Simulation summary

crystal; space group; case; theory; remark; result
rhombohedral Mg2BiSbO6; R-3; -; SevenNet-0 (machine-learned potential); -; volume per atom 13.0 A^3/atom
trigonal WMoC; P-3m1; -; PBEsol+DMFT; -; "largest screened d-shell local moment in the paramagnetic phase 0.088 μ_B; maximum equal-time d-shell moment 1.755 μ_B; QP mass enhancement 1.067"
monoclinic LiYCl4; C2/m; +1% strain applied along the [010] axis; HSE06+D3; -; calculated VBM–CBM gap 5.23 eV
rhombohedral In4GaAs2P3; R3m; -; GGA-PBEsol; -; volume per atom 25.4 A^3/atom
orthorhombic Ta2NbAl9; Fmmm; -; MACE-MPA-0 (machine-learned potential); -; volume per atom 15.3 A^3/atom
AgRhSe2; R-3m; -; PET-OMAD-S (machine-learned potential); -; "polycrystalline shear modulus in the Voigt-Reuss-Hill approximation 8.98 GPa; aggregate Young's modulus Y (VRH) 26.00 GPa; C11 108.1 GPa; C12 72.69 GPa; C13 73.36 GPa; C33 95.58 GPa"
cubic SrLaIr4; F-43m; -; r²SCAN; -; bulk modulus B 174 GPa
Al7P4Sb3; R3; -; GGA-PBEsol; -; "C33 135.5 GPa; C44 33.10 GPa; Poisson's ratio (Hill) 0.274; Vickers hardness predicted by an empirical model 5.625 GPa; aggregate compressional wave velocity VP 5.949 km/s; transverse sound velocity vt of the polycrystalline aggregate 3.317 km/s"
tetragonal Cu2ZnBr4; P-42m; P = 4.5 GPa; GGA-PBEsol; -; calculated VBM–CBM gap 1.27 eV
HfRuRhGa; F-43m; -; SCAN; -; volume per atom 14.8 A^3/atom
HgCdSTe; R3m; on the lattice of HgZnSTe; HSE; -; calculated VBM–CBM gap 0.00 eV
Sc2PtO2; I4/mmm; -; SevenNet-l3i5 (machine-learned potential); -; formation enthalpy -2.42 eV per atom
CuAu-type copper indium ditelluride; -; -; r²SCAN; without LO-TO splitting; highest optical phonon frequency at Γ 178 1/cm
tetragonal MgGa2GeN4; I-42m; -1% strain applied along the [001] axis; HSE; without LO-TO splitting; highest optical phonon frequency at Γ 747 1/cm
orthorhombic ZnGeO3 (zinc metagermanate); Pmma; -; r2SCAN+rVV10; -; formation enthalpy -1.73 eV per atom
Ti2ZnN MAX phase; -; +2.4% strain applied along the [1-100] axis; MACE-MPA-0 (machine-learned potential); without LO-TO splitting; highest optical phonon frequency at Γ 486 1/cm
rhombohedral Hf2V3Pt; R-3m; [0001] axis strained by +1.5%, remaining dimensions unchanged; HSEsol+SOC; -; "DOS near EF (about ±0.2 eV) 0.575 states/eV per atom; strain energy 3.801 meV per atom; uniaxial stress (tension positive) 5.187 GPa"
trigonal WPtS3Se; P3m1; -; r2SCAN+rVV10; -; frequency of the lowest Γ-point optical mode (negative values denote imaginary frequencies) 27.30 1/cm
orthorhombic MgZnAl; Cmcm; -; HSE; -; DOS near EF (about ±0.2 eV) 0.293 states/eV per atom
FeCo2In3Ga; C2/m; -; SevenNet-l3i5 (machine-learned potential); -; "polycrystalline shear modulus in the Voigt-Reuss-Hill approximation 36.19 GPa; aggregate Young's modulus Y (VRH) 96.61 GPa; highest Γ-point phonon frequency of the simulation cell 262.4 1/cm; ΔE_mix vs. I4/mmm FeCo2In4 and I4/mmm FeCo2Ga4 34.30 meV per atom; Poisson's ratio (Hill) 0.335; aggregate compressional wave velocity VP 4.161 km/s"
hexagonal GeSiC2; P-6m2; +1% strain applied along the [11-20] axis; GFN1-xTB (tight binding); without LO-TO splitting; highest optical phonon frequency at Γ 870 1/cm
tetragonal CuAuCdSnTe4; I-4; -; GGA-PBEsol; without LO-TO splitting; highest optical phonon frequency at Γ 178 1/cm
cubic AuCoP; F-43m; -; MACE-MPA-0 (machine-learned potential); without LO-TO splitting; highest optical phonon frequency at Γ 236 1/cm
C2INO; P-1; on the lattice of C2BrNO; rVV10; without LO-TO splitting; highest optical phonon frequency at Γ 2188 1/cm